Simulation summary

[transition-state theory on r²SCAN+rVV10] amorphous Al2O3, reaction Al-O + H2 → Al-H + H-O of one molecule with one Al-O bond, at one 1.79 Å bond picked as typical, with the attacked Al bonded to 5 O, and the leaving O to 3 Al at angles of 121° and 129° to the bond (remark: not checked against measurements; a learned potential made the glass; may be several orders of magnitude too high; the search is unsure in glasses with a metal; rough, as the saddle's unstable mode wasn't resolved; the attacked bond doesn't fully break; a higher saddle may lie on the way; no tunnelling or back reaction): log10 of the rate per bond in s⁻¹ (in equilibrium with the gas at 1 bar, 25 °C) = -41.5